Computed values

Ru growth on Ru(0001) by thermal ALD, half-cycle A: RuO4, half-cycle B: NH3, doses: 10 Pa for 2 s then 100 Pa for 10 s, with 5 s purges; a mean-field microkinetic model on r²SCAN+rVV10//rev-vdW-DF2 (worse than guessing on published processes) (remark: this model missed its lab check; no growth of Ru, with solid RuO2 favoured; that may be false, as this functional puts deposition too far uphill); net Ru loading per cycle at T = 100 °C: 0.00 atoms/nm²; net Ru loading per cycle at T = 200 °C: 0.00 atoms/nm²; net Ru loading per cycle at T = 300 °C: 0.013 atoms/nm²